ωB97M-V//r2SCAN+rVV10 gives the reaction O-H* + ZrCp(NMe2)3 → O-Zr(C5H5)(NMe2)2* + HNMe2 (first ligand exchange) on non-crystalline HfO₂ with 6.7 surface OH per nm² (1.19 nm² supercell) (remark: r2SCAN+rVV10 missed its lab check on barriers; a barrierless path may exist; one patch of a glass that a learned potential made; other bonds change too; the path ends above the lowest product, and the step's own rise may be far lower) an overall barrier height, largest energy difference between any state and a later, higher one, counting desorption of 0.69 eV. rev-vdW-DF2 gives the band of the rock of CH3 bonded to Si (mixed with the motion of the slab's own bonds; the higher in wavenumber of 2 such; 10 modes per cell) on amorphous SiO2 with 4.1 Si-CH3 per nm² (1.5 nm² surface cell) (remark: not checked against measurements; one small patch, and a learned potential made the glass; less sure, as it couples to atoms that were held) an integrated IR absorption intensity per cell, polarised along the surface normal of 110 km/mol. r2SCAN+rVV10 predicts that α-PbO₂-structured TiO₂ with 1 La_Ti and 1 Sb_Ti substitutions in 16 formula units (space group P1, fully optimized lattice, most stable atomic arrangement found) (remark: not checked against measurements; the α-PbO2-type cell is partly reconstructed; the α-PbO2-type cell's phonons weren't tested) has an average Ti bond length of 1.938 Å, an effective coordination number (ECoN) of Ti of 5.3, an average Sb bond length of 2.002 Å, an effective coordination number (ECoN) of Sb of 6, an average La bond length of 2.326 Å and an effective coordination number (ECoN) of La of 6.1. RPBE-D3//r2SCAN+rVV10 predicts that SiHMe3 adsorbed on bare Cu2O(111) (molecularly adsorbed at 0.81 per nm²) (remark: not checked against measurements; at best metastable, as a reacted form is lower in r2SCAN+rVV10) has an E_slab+ads − E_slab − E_ads,free of -1.27 eV.